DFT results

Formula, Space group, Functional, Bulk modulus K [GPa]
Hg2Hf3N2, R-3m, DFT-r2SCAN, 155